Simulation summary

Within rev-vdW-DF2//r2SCAN+rVV10, the ligand transfer F* + In(CH3)3 → CH3* + InF(CH3)2, which hands CH3 to a top Hf atom (originally bonded to 6 F) on glassy HfF₄ (in-plane supercell area: 1.39 nm2) (remark: r2SCAN+rVV10 missed its lab check on barriers; no saddle was found; one site of one small amorphous model; the barrier from the intact adsorbed state is unknown) is found to have an overall activation barrier including product desorption (maximum energy increase from any state to a subsequent one) of 2.01 eV.

Within HSE06-D3(BJ)//r2SCAN+rVV10, the etch step (*O)3SiH + HF(g) + H2O(g) → (*O)2SiHF + *OH + H2O(g) (HF breaking the Si-O back bond, with H2O as the proton's relay) on α-cristobalite SiO₂ (101) slab, Si-H coverage 4.9 nm⁻² (lateral cell size: 1.63 nm²) (remark: r2SCAN+rVV10 missed its lab check on barriers; a better way to the gas may need less) is found to have an overall E_a (max. rise from any state to a later one, incl. desorption) of 0.95 eV.

Within r2SCAN+rVV10, the ligand transfer F* + SiCl2(CH3)2 → Cl* + SiFCl(CH3)2, which hands Cl to a top In atom (originally bonded to 6 F) on (011̄2) InF₃ (in-plane supercell area: 1.17 nm2) (remark: this method missed its lab check on barriers; a more strongly bound state lies off this path) is found to have an overall activation barrier including product desorption (maximum energy increase from any state to a subsequent one) of 0.44 eV.

The reaction O-SnMe(NMe2)2* + H2O → O-SnMe(NMe2)(OH)* + HNMe2 (co-reactant's ligand exchange; following O-H* + SnMe(NMe2)3 → O-SnMe(NMe2)2* + HNMe2; the grafted Sn is bonded to one O and one OH of the surface) on hydroxylated (110) face of rutile SnO₂ with 4.7 terminal OH and 4.7 bridging OH per nm² (1.29 nm² simulation cell) was studied in rev-vdW-DF2//r2SCAN+rVV10 (remark: r2SCAN+rVV10 missed its lab check on barriers; a barrierless path may exist; a lower path may exist; a structure isn't fully relaxed; charge probably enters the slab's conduction band, so it's sensitive to the k-mesh and method; no saddle was found; sensitive to the slab's thickness), where its effective energy barrier including the desorption step (largest climb from any state to any later state) equals 0.70 eV.